formula & symmetry & case & functional & remark & surface energy σ [J/m²] \\
\hline
(1 0 0) monoclinic NiPd surface & C2/m & 4.3 Å thick film & DFT (PBE) & - & 1.5 \\
(1 1 0) zinc-blende aluminum phosphide surface & - & 11.6 Å thick film & r2SCAN meta-GGA & doubtful: it includes the strain energy of another functional's geometry & 1.0 \\
(3 1 1) cubic manganese surface & Fm-3m & 13.6 Å thick film & DFT-LDA & doubtful: it includes the strain energy of another functional's geometry & 3.8 \\
(1 0 0) orthorhombic ordered PtGe0.5Si0.5 surface & Pmn2_1 & 3.7 Å thick film & WC & doubtful: it includes the strain energy of another functional's geometry & 1.3 \\
(0 1 0) monoclinic InSc5N6 surface & C2/m & 9.7 Å thick film & DFT (PBE) & - & 2.5 \\
(1 0 0) tetragonal ZrCoP2 surface & P4/nmm & 3.6 Å thick film & PET-OMat-S (machine-learned potential) & - & 1.5 \\
(1 1 0) δ′-dititanium nitride surface & I4_1/amd & 7.3 Å thick film & DFT (PBE) & doubtful: it includes the strain energy of another functional's geometry & 2.7 \\
(0 1 0) orthorhombic WNb surface & Cmmm & 6.7 Å thick film & DFT (PBEsol) & doubtful: it includes the strain energy of another functional's geometry & 3.0 \\